DFT results

ωB97M-V/SMD//B3LYP-D4 with no outer waters gives [WF3(OH)(H2O)2] in water (octahedral, triplet) a lowest Wiberg bond order from W to F of 0.55, a highest Wiberg bond order from W to F of 0.62, a Wiberg bond order from W to hydroxide of 0.92, a lowest Wiberg bond order from W to water of 0.27 and a highest Wiberg bond order from W to water of 0.33.